Compound & Case & Theory & Remark & Result \\
\hline
bare (0001) β-Si3N4 & Cl atom (bonded to Ta; Cl-Ta 2.22 Å) of intact adsorbed TaCl5, surface coverage 0.67 nm⁻² & r²SCAN ΔSCF on r²SCAN+rVV10 geometries & not checked against measurements; the surface is metastable, as it has a lower form; partly dissociated, with a bond stretched by over 18%; less sure, as electrons probably drifted into a level that the hole pulls down & Cl 2p3/2 binding energy shift with respect to the mean Cl bonded to Ta in the free TaCl5 molecule (5 atoms) -0.48 eV; final-state component of the Cl 2p3/2 core-level shift (CLS) vs. Cl bonded to Ta in gas-phase TaCl5, mean of 5 such atoms -1.49 eV \\
α-cristobalite SiO2(101) with 2.4 OSiMe3 and 2.4 OH per nm² & Cl atom (bonded to Nb; Cl-Nb 2.27 Å) of intact adsorbed NbCl5, coverage 0.61 per nm² & r²SCAN ΔSCF on r²SCAN+rVV10 geometries & not checked against measurements; one of several forms of this termination & Cl 2p3/2 binding energy shift with respect to the mean Cl bonded to Nb in the free NbCl5 molecule (5 atoms) -1.24 eV; initial-state contribution to the Cl 2p3/2 core-level shift relative to Cl bonded to Nb in gaseous NbCl5, a mean over 5 such atoms -0.41 eV; final-state component of the Cl 2p3/2 core-level shift (CLS) vs. Cl bonded to Nb in gas-phase NbCl5, mean of 5 such atoms -0.83 eV \\
surface-hydroxylated m-HfO2(001) (7.6 OH_br/nm²) & Cl atom (bonded to Hf of the surface; accepting an H bond from O) of reacted HCl (split into Cl (on Hf) and H (on O)), surface coverage 0.95 nm⁻² & PBEsol ΔSCF on r²SCAN+rVV10 geometries & not checked against measurements; other products may be lower & EB(Cl 2p3/2) − EB(Cl 2p3/2, Cl bonded to H in HCl gas) -4.19 eV \\